We ran CHGNet 0.3.0 (machine-learned potential) on trigonal tellurium (ε_biax = +2% in the (0001) plane, all other strains zero) (remark: doubtful: it relaxed to a cell whose proportions differ from the given one's by over 8%) and found that its strain energy per atom is 2.300 meV per atom and its average in-plane stress (tensile positive) is 0.313 GPa.
We ran PET-OMat-S (machine-learned potential) on ordered LiTa0.5Nb0.5O3 [R3, no. 146] (ε_biax = +2.25% in the (0001) plane, all other strains zero) and found that its strain energy per atom is 8.026 meV per atom and its average in-plane stress (tensile positive) is 4.813 GPa.